With hybrid DFT (HSE06), we obtain for the (001) surface of ThCrS3 (Pnma, #62) (5.8 Å thick film) (remark: not the ground state; doubtful) an E_vac − E_CBM of 4.0 eV.
Calculations on arsenic at the tellurium position (As_Te) in Cd2HgSe2Te (Imm2, #44) (1 out of 5) with r2SCAN+D4 yield a computed largest gap near EF of 0.261 eV and a computed E_LUMO − E_HOMO of 0.000 eV.
With DFT-PBEsol, we obtain for IrCoCuAl (F-43m, #216) a magnetic moment per atom of 0.3 Bohr magnetons per atom.
With HISS, we obtain for carbon at the nitrogen position (C_N) (site 6 of 6) in BaWN3 (P1, #1) (8.33% C doping) a computed largest gap near EF of 1.026 eV, a computed E_LUMO − E_HOMO of 1.026 eV, a total magnetization of the cell of 1 μ_B and a largest local magnetic moment (spin contribution) of 0.156 μ_B.